Computed values

1. Ta3Ge (Cmcm), (113) face: r2SCAN workfunction 4.10 eV
2. ScCu2Si2 (I4/mmm), (114) face: r2SCAN workfunction 4.36 eV
3. Ni9Pt (I4/mmm), (112) face: r2SCAN workfunction 4.62 eV
4. Ti2W3Re2Os (R-3m), (10-11) surface: r2SCAN workfunction 3.85 eV